Simulation summary

an isolated pair of neutral P and Re atoms, lowest electronic state found, spin-unrestricted
functional: scalar-relativistic LDA
remark: unlike r2SCAN's
number of unpaired electrons (n_α − n_β) at r = 0.7 Å: 0.00
number of unpaired electrons (n_α − n_β) at r = 0.8 Å: 0.00
number of unpaired electrons (n_α − n_β) at r = 1.2 Å: 0.00
number of unpaired electrons (n_α − n_β) at r = 1.4 Å: 2
number of unpaired electrons (n_α − n_β) at r = 1.5 Å: 2
number of unpaired electrons (n_α − n_β) at r = 1.6 Å: 2

isolated system of one neutral magnesium atom and one neutral iridium atom, lowest electronic state found, unrestricted calculation
functional: scalar-relativistic r2SCAN
number of unpaired electrons (n_α − n_β) at r = 1.4 Å: 1
number of unpaired electrons (n_α − n_β) at r = 1.5 Å: 1
number of unpaired electrons (n_α − n_β) at r = 1.6 Å: 1
number of unpaired electrons (n_α − n_β) at r = 1.8 Å: 1
number of unpaired electrons (n_α − n_β) at r = 2.2 Å: 3

isolated system of one neutral gallium atom and one neutral bismuth atom, lowest electronic state found, unrestricted calculation
functional: scalar-relativistic r2SCAN
number of unpaired electrons (n_α − n_β) at r = 1.1 Å: 0.00
number of unpaired electrons (n_α − n_β) at r = 1.2 Å: 0.00
number of unpaired electrons (n_α − n_β) at r = 1.3 Å: 0.00
number of unpaired electrons (n_α − n_β) at r = 1.4 Å: 0.00
number of unpaired electrons (n_α − n_β) at r = 1.5 Å: 0.00
number of unpaired electrons (n_α − n_β) at r = 1.6 Å: 0.00

isolated system of one neutral calcium atom and one neutral hafnium atom, lowest electronic state found, unrestricted calculation
functional: scalar-relativistic LDA
remark: unlike r2SCAN's
number of unpaired electrons (n_α − n_β) at r = 1.1 Å: 4
number of unpaired electrons (n_α − n_β) at r = 1.8 Å: 0.00
number of unpaired electrons (n_α − n_β) at r = 2 Å: 0.00
number of unpaired electrons (n_α − n_β) at r = 2.2 Å: 0.00

isolated system of one neutral gallium atom and one neutral tin atom, lowest electronic state found, unrestricted calculation
functional: scalar-relativistic r2SCAN
number of unpaired electrons (n_α − n_β) at r = 0.3 Å: 1
number of unpaired electrons (n_α − n_β) at r = 0.4 Å: 1
number of unpaired electrons (n_α − n_β) at r = 0.45 Å: 1
number of unpaired electrons (n_α − n_β) at r = 0.5 Å: 1
number of unpaired electrons (n_α − n_β) at r = 0.6 Å: 1
number of unpaired electrons (n_α − n_β) at r = 0.7 Å: 1

isolated system of one neutral fluorine atom and one neutral yttrium atom, lowest electronic state found, unrestricted calculation
functional: scalar-relativistic PBE0
remark: unlike r2SCAN's
number of unpaired electrons (n_α − n_β) at r = 0.3 Å: 2
number of unpaired electrons (n_α − n_β) at r = 0.35 Å: 2
number of unpaired electrons (n_α − n_β) at r = 0.4 Å: 2
number of unpaired electrons (n_α − n_β) at r = 0.45 Å: 2
number of unpaired electrons (n_α − n_β) at r = 0.5 Å: 2
number of unpaired electrons (n_α − n_β) at r = 0.6 Å: 2

isolated system of one neutral rubidium atom and one neutral gold atom, lowest electronic state found, unrestricted calculation
functional: scalar-relativistic r2SCAN
number of unpaired electrons (n_α − n_β) at r = 0.35 Å: 4
number of unpaired electrons (n_α − n_β) at r = 0.4 Å: 4
number of unpaired electrons (n_α − n_β) at r = 0.5 Å: 2
number of unpaired electrons (n_α − n_β) at r = 0.6 Å: 2
number of unpaired electrons (n_α − n_β) at r = 0.7 Å: 2
number of unpaired electrons (n_α − n_β) at r = 0.8 Å: 0.00

isolated system of one neutral fluorine atom and one neutral tellurium atom, lowest electronic state found, unrestricted calculation
functional: scalar-relativistic r2SCAN
number of unpaired electrons (n_α − n_β) at r = 1.1 Å: 1
number of unpaired electrons (n_α − n_β) at r = 1.2 Å: 1
number of unpaired electrons (n_α − n_β) at r = 1.3 Å: 1
number of unpaired electrons (n_α − n_β) at r = 1.4 Å: 1
number of unpaired electrons (n_α − n_β) at r = 1.5 Å: 1
number of unpaired electrons (n_α − n_β) at r = 1.6 Å: 1

an isolated pair of neutral Nb and Lu atoms, lowest electronic state found, spin-unrestricted
functional: scalar-relativistic CCSD(T)
remark: less sure, as one determinant describes the pair poorly; unlike r2SCAN's
number of unpaired electrons (n_α − n_β) at r = 1.8 Å: 2

isolated system of one neutral platinum atom and one neutral mercury atom, lowest electronic state found, unrestricted calculation
functional: scalar-relativistic r2SCAN
number of unpaired electrons (n_α − n_β) at r = 0.5 Å: 0.00
number of unpaired electrons (n_α − n_β) at r = 0.6 Å: 0.00
number of unpaired electrons (n_α − n_β) at r = 0.7 Å: 0.00
number of unpaired electrons (n_α − n_β) at r = 0.8 Å: 0.00
number of unpaired electrons (n_α − n_β) at r = 0.9 Å: 0.00
number of unpaired electrons (n_α − n_β) at r = 1 Å: 0.00

isolated system of one neutral boron atom and one neutral scandium atom, lowest electronic state found, unrestricted calculation
functional: scalar-relativistic r2SCAN
number of unpaired electrons (n_α − n_β) at r = 0.35 Å: 0.00
number of unpaired electrons (n_α − n_β) at r = 0.4 Å: 0.00
number of unpaired electrons (n_α − n_β) at r = 0.45 Å: 0.00
number of unpaired electrons (n_α − n_β) at r = 0.5 Å: 0.00
number of unpaired electrons (n_α − n_β) at r = 0.6 Å: 0.00
number of unpaired electrons (n_α − n_β) at r = 0.7 Å: 0.00

isolated system of one neutral barium atom and one neutral platinum atom, lowest electronic state found, unrestricted calculation
functional: scalar-relativistic r2SCAN
number of unpaired electrons (n_α − n_β) at r = 0.4 Å: 4
number of unpaired electrons (n_α − n_β) at r = 0.45 Å: 4
number of unpaired electrons (n_α − n_β) at r = 0.5 Å: 2
number of unpaired electrons (n_α − n_β) at r = 0.6 Å: 4
number of unpaired electrons (n_α − n_β) at r = 0.7 Å: 2
number of unpaired electrons (n_α − n_β) at r = 0.8 Å: 4

an isolated pair of neutral Ca and V atoms, lowest electronic state found, spin-unrestricted
functional: scalar-relativistic r2SCAN
remark: spin-contaminated, so the true ground state's may differ
number of unpaired electrons (n_α − n_β) at r = 2 Å: 5
number of unpaired electrons (n_α − n_β) at r = 2.2 Å: 5
number of unpaired electrons (n_α − n_β) at r = 2.4 Å: 5

isolated system of one neutral neon atom and one neutral titanium atom, lowest electronic state found, unrestricted calculation
functional: scalar-relativistic r2SCAN
number of unpaired electrons (n_α − n_β) at r = 2 Å: 4
number of unpaired electrons (n_α − n_β) at r = 2.2 Å: 4
number of unpaired electrons (n_α − n_β) at r = 2.4 Å: 4
number of unpaired electrons (n_α − n_β) at r = 2.6 Å: 4
number of unpaired electrons (n_α − n_β) at r = 2.8 Å: 4

an isolated pair of neutral Cr and Zr atoms, lowest electronic state found, spin-unrestricted
functional: scalar-relativistic Hartree-Fock
remark: unlike r2SCAN's
number of unpaired electrons (n_α − n_β) at r = 0.7 Å: 2
number of unpaired electrons (n_α − n_β) at r = 0.8 Å: 2
number of unpaired electrons (n_α − n_β) at r = 1.2 Å: 2
number of unpaired electrons (n_α − n_β) at r = 1.3 Å: 2
number of unpaired electrons (n_α − n_β) at r = 1.4 Å: 2

an isolated pair of neutral V and Te atoms, lowest electronic state found, spin-unrestricted
functional: scalar-relativistic MP2
remark: unlike r2SCAN's
number of unpaired electrons (n_α − n_β) at r = 1.1 Å: 1
number of unpaired electrons (n_α − n_β) at r = 1.4 Å: 3

isolated system of one neutral helium atom and one neutral vanadium atom, lowest electronic state found, unrestricted calculation
functional: scalar-relativistic LDA
remark: unlike r2SCAN's
number of unpaired electrons (n_α − n_β) at r = 0.2 Å: 1
number of unpaired electrons (n_α − n_β) at r = 0.6 Å: 1
number of unpaired electrons (n_α − n_β) at r = 0.7 Å: 1

isolated system of one neutral cobalt atom and one neutral copper atom, lowest electronic state found, unrestricted calculation
functional: scalar-relativistic r2SCAN
number of unpaired electrons (n_α − n_β) at r = 0.6 Å: 2
number of unpaired electrons (n_α − n_β) at r = 0.7 Å: 2
number of unpaired electrons (n_α − n_β) at r = 0.9 Å: 4
number of unpaired electrons (n_α − n_β) at r = 1.2 Å: 0.00
number of unpaired electrons (n_α − n_β) at r = 1.3 Å: 2
number of unpaired electrons (n_α − n_β) at r = 1.4 Å: 2

isolated system of one neutral rhodium atom and one neutral indium atom, lowest electronic state found, unrestricted calculation
functional: scalar-relativistic r2SCAN
number of unpaired electrons (n_α − n_β) at r = 0.9 Å: 0.00
number of unpaired electrons (n_α − n_β) at r = 1 Å: 2
number of unpaired electrons (n_α − n_β) at r = 1.1 Å: 2
number of unpaired electrons (n_α − n_β) at r = 1.2 Å: 2
number of unpaired electrons (n_α − n_β) at r = 1.3 Å: 0.00
number of unpaired electrons (n_α − n_β) at r = 1.4 Å: 0.00

isolated system of one neutral phosphorus atom and one neutral manganese atom, lowest electronic state found, unrestricted calculation
functional: scalar-relativistic MP2
remark: unlike r2SCAN's
number of unpaired electrons (n_α − n_β) at r = 1.1 Å: 0.00
number of unpaired electrons (n_α − n_β) at r = 1.3 Å: 0.00
number of unpaired electrons (n_α − n_β) at r = 1.4 Å: 0.00
number of unpaired electrons (n_α − n_β) at r = 1.5 Å: 2
number of unpaired electrons (n_α − n_β) at r = 1.6 Å: 2

isolated system of one neutral yttrium atom and one neutral palladium atom, lowest electronic state found, unrestricted calculation
functional: scalar-relativistic r2SCAN
number of unpaired electrons (n_α − n_β) at r = 0.3 Å: 3
number of unpaired electrons (n_α − n_β) at r = 0.35 Å: 1
number of unpaired electrons (n_α − n_β) at r = 0.45 Å: 3
number of unpaired electrons (n_α − n_β) at r = 0.5 Å: 1
number of unpaired electrons (n_α − n_β) at r = 0.6 Å: 3
number of unpaired electrons (n_α − n_β) at r = 0.7 Å: 3

an isolated pair of neutral Ru and Pb atoms, lowest electronic state found, spin-unrestricted
functional: scalar-relativistic MP2
remark: unlike r2SCAN's
number of unpaired electrons (n_α − n_β) at r = 2.4 Å: 4

an isolated pair of neutral Ca and Sr atoms, lowest electronic state found, spin-unrestricted
functional: scalar-relativistic r2SCAN
number of unpaired electrons (n_α − n_β) at r = 0.25 Å: 2
number of unpaired electrons (n_α − n_β) at r = 0.3 Å: 2
number of unpaired electrons (n_α − n_β) at r = 0.35 Å: 2
number of unpaired electrons (n_α − n_β) at r = 0.4 Å: 0.00
number of unpaired electrons (n_α − n_β) at r = 0.45 Å: 0.00
number of unpaired electrons (n_α − n_β) at r = 0.5 Å: 0.00

isolated system of one neutral cobalt atom and one neutral lanthanum atom, lowest electronic state found, unrestricted calculation
functional: scalar-relativistic ωB97M-V
remark: unlike r2SCAN's
number of unpaired electrons (n_α − n_β) at r = 0.6 Å: 2